compound & case & method & remark & result \\
\hline
surface reaction RuCl2(CO)3* + AlCl3* ⟶ RuCl(CO)3* + AlCl4* on the Al/Ru-terminated RuAl(110) slab & - & rev-vdW-DF2 & a much lower path may exist & r(Ru···Cl) of the scissile bond in the transition structure 2.72 Å; Cl–Al distance in the transition state, forming bond 3.02 Å; rigid-slab imaginary frequency at the first-order saddle point, given as a positive number 78 1/cm; transition-state net Bader charge of the adsorbate -1.99 e; ZPE(TS) − ZPE(reactant state) 0.01 eV \\
RuCl2(CO)3* + Zn* → RuCl(CO)3* + ZnCl* over Ru(0001) at an Zn precoverage of 15.7 per nm² & 1.59 nm² of surface per periodic cell & rev-vdW-DF2 & - & r(Ru···Cl) of the scissile bond in the transition structure 2.74 Å; Cl–Zn distance in the transition state, forming bond 2.71 Å; rigid-slab imaginary frequency at the first-order saddle point, given as a positive number 50 1/cm; transition-state net Bader charge of the adsorbate -0.85 e; ZPE(TS) − ZPE(reactant state) -0.04 eV \\